DFT results

r2SCAN+rVV10 run on unsupported 5-cation-layer slab model of the brookite TiO2 (100) surface, Miller indices referred to a 9.2 × 5.4 × 5.1 Å cell, clean surface (remark: the same calculation in HSE06 missed its lab check; the k-mesh can miss a band edge) finished: ionisation potential from the bulk valence band maximum at the higher-vacuum-level face = 8.19 eV, depth of the bulk valence band maximum below the lower of the two surface vacuum levels = 8.03 eV
one-shot HSE06 on r2SCAN+rVV10 orbitals and geometries run on substrate-free ZrO2 film 8 cation layers thick, cut parallel to the (112) plane of the tetragonal P42/nmc crystal, 1 oxygen per 37 Å² of each face exchanged for 2 fluorine apiece, indices for lattice parameters 3.6, 3.6 and 5.2 Å (remark: not checked against measurements; it may have no barrier to the lower form; only metastable; the k-mesh can miss a band edge) finished: mean ionization potential (IP) of the top and bottom surfaces = 9.18 eV, mean electron affinity of the two faces = 3.50 eV, calculated band gap E_g (counting any surface states) = 5.68 eV
one-shot HSE06 on r2SCAN+rVV10 orbitals and geometries run on substrate-free HfO2 film 6 cation layers thick, cut parallel to the (010) plane of the monoclinic P21/c crystal, 26 Å² surface cell, 3 H2O added to each of the top and bottom faces (remark: not checked against measurements; some molecules are loosely bound and turn easily; sensitive to the arrangement of H; the k-mesh can miss a band edge) finished: mean ionization potential (IP) of the top and bottom surfaces = 6.53 eV, mean electron affinity of the two faces = 0.67 eV, calculated band gap E_g (counting any surface states) = 5.86 eV
r2SCAN+rVV10 run on substrate-free Hf0.5Zr0.5O2 film 6 cation layers thick, cut parallel to the (011) plane of the monoclinic P21/c crystal, Hf planes alternating with Zr planes, no capping or adsorbates (remark: not checked against measurements; the k-mesh can miss a band edge) finished: mean ionization potential (IP) of the top and bottom surfaces = 6.29 eV, mean electron affinity of the two faces = 2.09 eV, calculated band gap E_g (counting any surface states) = 4.21 eV
one-shot HSE06 on r2SCAN+rVV10 orbitals and geometries run on freestanding SnO2 thin film with (001) surfaces and 7 cation layers derived from the orthorhombic α-PbO2-type structure (Pbcn), Miller indices referred to a 4.7 × 5.7 × 5.2 Å cell, clean surface (remark: this method missed its lab check; the k-mesh can miss a band edge) finished: ionisation energy from the bulk band edge (mean of both faces) = 9.24 eV